Computed values

At the PBEsol ΔSCF on r2SCAN+rVV10 geometries level, a Ge atom (in C10H28GeO2SbSi2; bonded to 2 O and Sb, and to O of the surface) of the adsorbed product of the step O-Ge(OEt)3* + Sb(SiMe3)3 → O-Ge(OEt)2(Sb(SiMe3)2)* + SiMe3(OEt) (earlier: Ge(OEt)4 binds at O-H and loses OEt as EtOH) on α-cristobalite SiO2(101) with 4.9 single silanols per nm² (coverage 0.61 per nm²) (remark: not checked against measurements; a 3p hole stands in for the 3d one; the product may have lower forms; less sure, as electrons probably drifted into a level that the hole pulls down) shows a core-level Ge 3d5/2 binding-energy shift (relative to Ge bonded to 4 O in gaseous Ge(OEt)4) of -0.11 eV.